DFT results

Formula & Space group & System & Theory & Remark & Result \\
\hline
cubic ruthenium monoaluminide (RuAl) & Pm$\bar{3}$m & randomly distributed substitutional Ta on Al sites, mean over directions with stationary atoms, defect-to-lattice-site ratio 6.1:100, or 12% of the aluminum positions & PBEsol + Kubo-Greenwood & - & residual resistivity ρ$_{0}$ 24.8 uOhm cm; specific residual resistivity of the defects ρ$_{0}$/c 4.0 μΩ cm per % of sites \\
cubic elemental tantalum (Ta) & Im$\bar{3}$m & randomly distributed substitutional Br on Ta sites, concentration of 6.0 per 100 host sites, no thermal vibrations, isotropic average & LDA + Kubo-Greenwood on PBEsol geometries & - & residual resistivity ρ$_{0}$ 42.6 uOhm cm; specific residual resistivity of the defects ρ$_{0}$/c 7.1 μΩ cm per % of sites \\
Sc2Al & P63/mmc & antisite disorder, long-range order parameter 0.01, where 1 is ordered and 0 random, atoms at rest, averaged over directions & r²SCAN + Kubo-Greenwood on PBEsol geometries & not checked against measurements; the lattice partly rebuilt itself on relaxing; a cell changed shape, which a film might not allow & residual resistivity ρ$_{0}$ 203 uOhm cm \\
orthorhombic titanium monosilicide (TiSi) & Pnma & randomly distributed substitutional N on Si sites, mean over directions with stationary atoms, defect-to-lattice-site ratio 6.2:100, or 12% of the silicon positions & LDA + Kubo-Greenwood on PBEsol geometries & may be somewhat high, as the method gives the perfect crystal a resistivity too; the host has few or slow carriers, so it may be off severalfold; many defects may have changed form on relaxing & residual resistivity ρ$_{0}$ 192 uOhm cm; specific residual resistivity of the defects ρ$_{0}$/c 31 μΩ cm per % of sites \\
cubic copper (Cu) & Fm$\bar{3}$m & randomly distributed substitutional Re on Cu sites, concentration of 2.9 per 100 host sites, no thermal vibrations, isotropic average & LDA + Kubo-Greenwood on PBEsol geometries & - & residual resistivity ρ$_{0}$ 37.5 uOhm cm; specific residual resistivity of the defects ρ$_{0}$/c 13 μΩ cm per % of sites \\
amorphous phase of Ru$_{72}$Al$_{18}$N$_{10}$ & - & liquid-quenched, without atomic vibrations & r²SCAN + Kubo-Greenwood on PBEsol geometries & this method missed its lab check on glasses; a learned potential made the glass & residual resistivity ρ$_{0}$ 138 uOhm cm \\
cubic cobalt disilicide (CoSi$_{2}$) & Fm$\bar{3}$m & randomly distributed substitutional Ir on Co sites, mean over directions with stationary atoms, defect-to-lattice-site ratio 12.1:100, or 36% of the cobalt positions & PBEsol + Kubo-Greenwood & a cell changed shape, which a film might not allow & residual resistivity ρ$_{0}$ 44.7 uOhm cm; specific residual resistivity of the defects ρ$_{0}$/c 3.7 μΩ cm per % of sites \\
orthorhombic titanium disilicide (TiSi$_{2}$) & Fddd & randomly distributed substitutional Sb on Si sites, mean over directions with stationary atoms, defect-to-lattice-site ratio 11.9:100, or 18% of the silicon positions & LDA + Kubo-Greenwood on PBEsol geometries & the extrapolation to zero broadening is over 20% unsure & residual resistivity ρ$_{0}$ 17.9 uOhm cm; specific residual resistivity of the defects ρ$_{0}$/c 1.5 μΩ cm per % of sites \\
cubic molybdenum (Mo) & Im$\bar{3}$m & randomly distributed substitutional Nb on Mo sites, concentration of 25.0 per 100 host sites, no thermal vibrations, isotropic average & LDA + Kubo-Greenwood on PBEsol geometries & - & residual resistivity ρ$_{0}$ 4.6 uOhm cm; specific residual resistivity of the defects ρ$_{0}$/c 0.18 μΩ cm per % of sites \\
CoAl & Pm-3m & antisite disorder, long-range order parameter 0.75, where 1 is ordered and 0 random, begun with parallel moments, atoms at rest, averaged over directions, two spin channels in parallel & PBEsol + Kubo-Greenwood & not checked against measurements; spin mixing could raise it; functionals differ widely on it; from only two cells & residual resistivity ρ$_{0}$ 128 uOhm cm \\
RhAl & Pm-3m & randomly placed Si atoms on Al sites, 2.8 per 100 lattice sites, or 6% of the Al sites, atoms at rest, averaged over directions & LDA + Kubo-Greenwood on PBEsol geometries & the extrapolation to zero broadening is over 20% unsure & residual resistivity ρ$_{0}$ 5.1 uOhm cm; specific residual resistivity of the defects ρ$_{0}$/c 1.8 μΩ cm per % of sites \\
cubic iridium (Ir) & Fm$\bar{3}$m & randomly distributed substitutional Ge on Ir sites, concentration of 2.9 per 100 host sites, no thermal vibrations, isotropic average & LDA + Kubo-Greenwood on PBEsol geometries & - & residual resistivity ρ$_{0}$ 12.2 uOhm cm; specific residual resistivity of the defects ρ$_{0}$/c 4.2 μΩ cm per % of sites \\
NiSi & Pnma & randomly placed Co atoms on Ni sites, 12.0 per 100 lattice sites, or 24% of the Ni sites, atoms at rest, averaged over directions & LDA + Kubo-Greenwood on PBEsol geometries & over 15% unsure, as the sampled cells differ & residual resistivity ρ$_{0}$ 26.1 uOhm cm; specific residual resistivity of the defects ρ$_{0}$/c 2.2 μΩ cm per % of sites \\
cubic wolfram (W) & Im$\bar{3}$m & randomly distributed substitutional F on W sites, concentration of 6.0 per 100 host sites, no thermal vibrations, isotropic average & LDA + Kubo-Greenwood on PBEsol geometries & spin-orbit coupling, which is left out, would probably raise it; many defects may have changed form on relaxing & residual resistivity ρ$_{0}$ 67.0 uOhm cm; specific residual resistivity of the defects ρ$_{0}$/c 11 μΩ cm per % of sites \\
amorphous phase of Al$_{2}$La & - & liquid-quenched, without atomic vibrations & r²SCAN + Kubo-Greenwood on PBEsol geometries & this method missed its lab check on glasses; a learned potential made the glass & residual resistivity ρ$_{0}$ 175 uOhm cm \\
cubic IrAl intermetallic & Pm$\bar{3}$m & randomly distributed substitutional Ti on Al sites, mean over directions with stationary atoms, defect-to-lattice-site ratio 11.8:100, or 24% of the aluminum positions & r²SCAN + Kubo-Greenwood on PBEsol geometries & spin-orbit coupling, which is left out, would probably raise it; a cell changed shape, which a film might not allow & residual resistivity ρ$_{0}$ 63.0 uOhm cm; specific residual resistivity of the defects ρ$_{0}$/c 5.3 μΩ cm per % of sites \\
cubic titanium(III) nitride (TiN) & Fm$\bar{3}$m & randomly distributed substitutional Cu on Ti sites, mean over directions with stationary atoms, defect-to-lattice-site ratio 12.0:100, or 24% of the titanium positions & LDA + Kubo-Greenwood on PBEsol geometries & - & residual resistivity ρ$_{0}$ 236 uOhm cm; specific residual resistivity of the defects ρ$_{0}$/c 20 μΩ cm per % of sites \\
cubic nickel monoaluminide (NiAl) & Pm$\bar{3}$m & randomly distributed substitutional Ar on Al sites, mean over directions with stationary atoms, defect-to-lattice-site ratio 6.1:100, or 12% of the aluminum positions & PBEsol + Kubo-Greenwood & the lattice partly rebuilt itself on relaxing; a cell changed shape, which a film might not allow & residual resistivity ρ$_{0}$ 71.9 uOhm cm; specific residual resistivity of the defects ρ$_{0}$/c 12 μΩ cm per % of sites \\
cubic hafnium(III) nitride (HfN) & Fm$\bar{3}$m & randomly distributed substitutional Mo on Hf sites, mean over directions with stationary atoms, defect-to-lattice-site ratio 12.0:100, or 24% of the hafnium positions & PBEsol + Kubo-Greenwood & the true value may be far higher, owing to localization; functionals differ widely on it & residual resistivity ρ$_{0}$ 250 uOhm cm; specific residual resistivity of the defects ρ$_{0}$/c 21 μΩ cm per % of sites \\
TaN & Fm-3m & randomly placed Cl atoms on N sites, 12.0 per 100 lattice sites, or 24% of the N sites, atoms at rest, averaged over directions & PBEsol + Kubo-Greenwood & the perfect host distorts too; part may come from the host's own distortion; the lattice partly rebuilt itself on relaxing; a cell changed shape, which a film might not allow; not fully relaxed & residual resistivity ρ$_{0}$ 252 uOhm cm; specific residual resistivity of the defects ρ$_{0}$/c 21 μΩ cm per % of sites \\
cubic metallic rhodium (Rh) & Fm$\bar{3}$m & randomly distributed substitutional F on Rh sites, concentration of 12.0 per 100 host sites, no thermal vibrations, isotropic average & LDA + Kubo-Greenwood on PBEsol geometries & the lattice partly rebuilt itself on relaxing & residual resistivity ρ$_{0}$ 42.1 uOhm cm; specific residual resistivity of the defects ρ$_{0}$/c 3.5 μΩ cm per % of sites \\
amorphous phase of Ru$_{30}$Al$_{45}$N$_{25}$ & - & liquid-quenched, without atomic vibrations & r²SCAN + Kubo-Greenwood on PBEsol geometries & this method missed its lab check on glasses; the true value may be far higher, owing to localization; its elements have begun to separate, so it may depend on the cell's size; not fully relaxed; a learned potential made the glass & residual resistivity ρ$_{0}$ 463 uOhm cm \\
amorphous phase of Ru$_{36}$Al$_{54}$O$_{10}$ & - & liquid-quenched, without atomic vibrations & LDA + Kubo-Greenwood on PBEsol geometries & the same calculation in r2SCAN missed its lab check on glasses; the true value may be far higher, owing to localization; its elements have begun to separate, so it may depend on the cell's size; a learned potential made the glass & residual resistivity ρ$_{0}$ 315 uOhm cm \\
amorphous phase of Ru$_{36}$Al$_{24}$O$_{40}$ & - & liquid-quenched, without atomic vibrations & PBEsol + Kubo-Greenwood & the same calculation in r2SCAN missed its lab check on glasses; the true value may be far higher, owing to localization; its elements have begun to separate, so it may depend on the cell's size; a learned potential made the glass & residual resistivity ρ$_{0}$ 432 uOhm cm \\